DFT results

Crystal & System & Functional & Scissile Pt–C bond distance [angstrom] & Pt–C Mayer BO (bond cleaved in the reaction) & Scissile Ge–H bond distance [angstrom] & Ge–H Mayer BO (bond cleaved in the reaction) & Pt–H distance (bond formed in the reaction) [angstrom] & Bond order (Mayer) of the Pt–H bond formed on going from reactants to products \\
\hline
intermediate of the gas-phase ligand exchange Pt(CH3)2(cod) + GeH4 → PtH(CH3)(cod) + GeH3CH3 & singlet, whose only reacting bonds are the old Pt-C and the new Pt-H; cod: 1,5-cyclooctadiene & ωB97X-D3(BJ) & 2.08 & 0.93 & 2.58 & 0.08 & 1.56 & 0.81 \\